Simulation summary

At the r2SCAN meta-GGA level, CoCu2Al4 (space group Cm) shows an elastic-constant Debye temperature TD of 422.9 K.
According to HSE06 hybrid DFT, a tungsten substitutional on germanium in Ge2N2O (space group Cm) (1 in 12) has a cell parameter a of 5.825 Å, a length of lattice vector b of 9.492 Å, a unit-cell edge length c of 5.159 Å, a doped-site bond distance d_avg, averaged over the 4 nearest neighbours of 1.941 Å and a relative variation of the volume per atom of 2.630 %.
At the HSE06 hybrid DFT level, a (001) film of Mg3PtPd (about 9 Å thick ({110} on the underlying tetragonal axes), with Ag for the outermost Mg) shows a calculated Eg of 0.0 eV.
According to r2SCAN+SOC, Y2Al3 (space group Cmcm) has a calculated Eg of 0.0 eV.
According to r2SCAN meta-GGA, a neutral gallium vacancy defect (3-fold site) in Sr5Ga9 (space group C2/m) (42-atom cell) has a mean density of states in a window of roughly ±0.4 eV centred on EF of 0.394 states/eV per atom.
According to mBEEF, the (001) surface of PbS2 (space group Pa-3) (10.3 Å film) has an ionization potential (IP) of 4.5 eV.
At the HSE06+D3 level, Si substituting for O in O1-NiO2 (space group P-3m1) (1 in 18) shows a cell parameter a of 2.794 Å, a unit-cell edge length c of 4.282 Å, a doped-site bond distance d_avg, averaged over the 3 nearest neighbours of 1.689 Å and a relative variation of the volume per atom of -3.590 %.
According to HSE06 hybrid DFT, a neutral antimony vacancy defect (site 5 of 8) in In5Al3Sb8 (space group Pm) (32-atom cell, from the pure elements) (remark: doubtful: it includes the strain energy of another functional's geometry) has a formation energy of 2.8 eV.
According to r2SCAN meta-GGA, a hafnium substitutional on magnesium in MgGeP2 (space group I-42d) (1 in 8) (remark: doubtful) has a net μ_spin per cell of 1.954 μ_B and a largest single-site spin moment (m_max) of 0.515 μ_B.
At the r2SCAN meta-GGA level, a neutral Zn vacancy (next to 4 S) in Cd3Zn3S4Se2 (space group P-4m2) (24-atom cell, from the pure elements) shows a formation energy of 4.5 eV.
According to HISS, akimotoite (MgSiO3) has a calculated largest energy gap near the Fermi level of 9.490 eV and a calculated highest occupied to lowest unoccupied eigenvalue gap of 9.490 eV. In the lab, MgSiO3 (enstatite, Pbca) shows a band gap of 8.8 eV (300 K, normal-incidence specular reflectance).
At the r2SCAN meta-GGA level, neutral interstitial palladium in MgPd4As2 (space group P1) (28-atom cell, from the pure elements) (remark: doubtful: it includes the strain energy of another functional's geometry) shows a formation energy of 0.5 eV.
According to HISS, the CoAuCu4Sn6(10-10) surface (space group P-3m1) (7.1 Å film) has a workfunction of 4.3 eV.
According to r2SCAN+SOC, Sr substituting for Ba (14-fold site) in Ba2Mg3Si4 (space group P-1) (1 in 8) (remark: doubtful: it includes the strain energy of another functional's geometry) has an energy of substitution of 0.2 eV.
At the HSEsol level, the Ti7Nb3(100) surface (space group C2/m) (13.0 Å film) shows a mean density of states in a window of roughly ±0.2 eV centred on EF of 1.060 states/eV per atom.
According to LAK, a neutral H vacancy (site 1 of 2) in Li2H4O2BrI (space group Pmm2) (40-atom cell) has a net μ_spin per cell of 1 μ_B and a largest single-site spin moment (m_max) of 0.386 μ_B.
According to r2SCAN+rVV10, a cadmium substitutional on titanium in LiNbO3-type ZnTiO3 (space group R3c) (1 in 8) has an energy of substitution of 10.0 eV.
At the r2SCAN meta-GGA level, a lanthanum substitutional on ytterbium (site 1 of 3) in Yb7Au3 (space group P6_3mc) (1 in 28) (remark: doubtful: two programs disagree under PBEsol) shows an energy of substitution of 0.4 eV.
According to GGA-PBEsol, the Mn2Ge(001) surface (space group I4/mmm) (6.1 Å film) has a workfunction of 4.3 eV.
According to r2SCAN meta-GGA, the VCr2(010) surface (space group Cmcm) (12.2 Å film) has a surface energy γ of 3.3 J/m².
According to HISS, TaW3S4Se4 (space group Cm) has a mean density of states in a window of roughly ±0.4 eV centred on EF of 0.175 states/eV per atom.
According to r2SCAN+rVV10, an ultrathin sheet of Ga2TeSe (space group Pnma) (1 layer) has an ionization potential (IP) of 5.7 eV.
At the GGA-PBEsol level, Sc2CuGa2 (space group P4/mbm) shows a V/N of 17 A^3/atom.
At the r2SCAN meta-GGA level, a mercury substitutional on silver in Ca5Ag2Cd (space group Fmmm) (1 in 8) shows an energy of substitution of -0.6 eV.
According to r2SCAN meta-GGA, a lead substitutional on gallium in PtPdAgGa (space group P4mm) (1 in 8) has a mean density of states in a window of roughly ±0.4 eV centred on EF of 0.270 states/eV per atom.
At the HSE06 hybrid DFT level, TiTaSi (space group P31m) shows a mean density of states in a window of roughly ±0.4 eV centred on EF of 0.586 states/eV per atom.
According to GGA-PBEsol, a potassium substitutional on barium in BaZrO3 (space group Imma) (1 in 8) has a cell parameter a of 5.910 Å, a length of lattice vector b of 8.357 Å, a unit-cell edge length c of 5.911 Å, a doped-site bond distance d_avg, averaged over the 12 nearest neighbours of 3.019 Å and a relative variation of the volume per atom of 0.146 %.
According to GGA-PBEsol, the (110) surface of AuSn (space group P4/mmm) (9.7 Å film) has a workfunction of 4.4 eV.
According to HSE06 hybrid DFT, Ba2VN3 (space group Cmce) has a calculated largest energy gap near the Fermi level of 2.465 eV and a calculated highest occupied to lowest unoccupied eigenvalue gap of 2.465 eV.
At the HSE06 hybrid DFT level, P substituting for N in AgH3NBr (space group P21/m) (1 in 12) shows a calculated largest energy gap near the Fermi level of 3.636 eV and a calculated highest occupied to lowest unoccupied eigenvalue gap of 3.636 eV.
According to MACE-MPA-0 (machine-learned potential), Co2CuSn4 (space group R-3m) has an elastic stiffness c44 of 39.94 GPa, a Poisson's ratio (Voigt–Reuss–Hill average) of 0.315, a polycrystalline longitudinal elastic wave velocity vl of 4.135 km s⁻¹, a transverse elastic wave velocity in the polycrystal of 2.149 km s⁻¹ and an elastic-constant Debye temperature TD of 268.9 K.
According to PBE0@PBE, the (100) surface of Li2CN2 (space group I4/mmm) (5.5 Å film) has an ionization potential (IP) of 6.0 eV.